Computed values

Calculations on the point defect V_Ga in CuAu-type InGaAs2 (spin magnetic moments of 1 and 0 μB in charge states -2 and -3, respectively) with DD-r2SCAN (remark: such barriers missed their lab check, and real ones can be far lower) yield a classical thermal barrier for electron capture from the 1D configuration-coordinate model, starting charge state -2 of 0.02 eV. With ωB97M-V//r2SCAN+rVV10, we obtain for the reaction O-H* + Ru(EtCp)(dmpd) → O-Ru(EtCp)* + Hdmpd (Ru(EtCp)(dmpd) = (2,4-dimethylpentadienyl)(ethylcyclopentadienyl)ruthenium) at a full inhibitor layer of bis(dimethylamino)dimethylsilane (bound by SiMe2(NMe2)2 + H* → SiC4H12N* + C2H7N; 2.1 per nm²), less one molecule per cell, on amorphous SiO2 film surface with an areal OH density of 4.1/nm² (1.45 nm² supercell) (remark: not checked against measurements; from a constrained structure, not a true saddle; one patch of a glass that a learned potential made; the reference layer relaxed to a lower form; the slab has a lower form) an energy of the transition state with respect to the separated reactants of 0.23 eV, an activation energy from the adsorbed state of 1.24 eV and a ΔETS = ETS(with inhibitor) − ETS(without inhibitor), best site on each surface of 0.69 eV.